First-principles data

[r2SCAN meta-GGA] Cd2GeSiP4 (I-4, No. 82): percent change in lattice parameter a per 1% change in volume = 0.32, % change in c per 1% change in cell volume = 0.37
[r2SCAN meta-GGA] chalcopyrite ZnGeN2: percent change in lattice parameter a per 1% change in volume = 0.34, % change in c per 1% change in cell volume = 0.31
[r2SCAN meta-GGA] BaRhGe3 (I4mm, No. 107): percent change in lattice parameter a per 1% change in volume = 0.34, % change in c per 1% change in cell volume = 0.32
[r2SCAN meta-GGA] Sr3Cu2Fe2O5S2 (I4/mmm, No. 139): percent change in lattice parameter a per 1% change in volume = 0.22, % change in c per 1% change in cell volume = 0.56
[r²SCAN+rVV10] ordered MoSe0.5S1.5 (P3m1, No. 156): percent change in lattice parameter a per 1% change in volume = 0.11, % change in c per 1% change in cell volume = 0.78
[r²SCAN+U] MnSO4 (Cmcm): percent change in lattice parameter a per 1% change in volume = 0.07, Δb/b (%) per 1% ΔV/V = 0.43, % change in c per 1% change in cell volume = 0.49
[r2SCAN meta-GGA] HfCuSn (P63mc): percent change in lattice parameter a per 1% change in volume = 0.26, % change in c per 1% change in cell volume = 0.48
[r2SCAN meta-GGA] AgCu2PS4 (I-42m): percent change in lattice parameter a per 1% change in volume = 0.27, % change in c per 1% change in cell volume = 0.45
[r2SCAN meta-GGA] Sr2Zn2As3 (C2/m, No. 12): percent change in lattice parameter a per 1% change in volume = 0.35, Δb/b (%) per 1% ΔV/V = 0.29, % change in c per 1% change in cell volume = 0.31
[r²SCAN+rVV10] patronite VS4: percent change in lattice parameter a per 1% change in volume = 0.25, Δb/b (%) per 1% ΔV/V = 0.46, % change in c per 1% change in cell volume = 0.43
[r2SCAN meta-GGA] CaCuAs2O7 (P21/c, No. 14): percent change in lattice parameter a per 1% change in volume = 0.31, Δb/b (%) per 1% ΔV/V = 0.22, % change in c per 1% change in cell volume = 0.42
[r²SCAN+rVV10] stibnite (Sb2S3): percent change in lattice parameter a per 1% change in volume = 0.59, Δb/b (%) per 1% ΔV/V = 0.06, % change in c per 1% change in cell volume = 0.35
[r2SCAN meta-GGA] famatinite Cu3SbS4: percent change in lattice parameter a per 1% change in volume = 0.34, % change in c per 1% change in cell volume = 0.32
[r2SCAN meta-GGA] Al2Si2O7 (C2/c, No. 15): percent change in lattice parameter a per 1% change in volume = 0.60, Δb/b (%) per 1% ΔV/V = 0.20, % change in c per 1% change in cell volume = 0.23
[r2SCAN meta-GGA] CuCrS2 (R3m): percent change in lattice parameter a per 1% change in volume = 0.40, % change in c per 1% change in cell volume = 0.21
[r²SCAN+U] Ba3MnNb2O9 (P-3m1, No. 164): percent change in lattice parameter a per 1% change in volume = 0.33, % change in c per 1% change in cell volume = 0.33